Computed values

ZnTe, Zr on the Zn site | r2SCAN+rVV10 | distance from the Zr atom to its nearest neighbour, Te (charge +1): 2.80 Å | displacement of the Zr atom from the lattice site (charge +1): 0.12 Å | distance from the Zr atom to its nearest neighbour, Zn (charge 0): 2.88 Å | displacement of the Zr atom from the lattice site (charge 0): 2.41 Å | distance from the Zr atom to its nearest neighbour, Zn (charge -1): 2.82 Å | displacement of the Zr atom from the lattice site (charge -1): 2.57 Å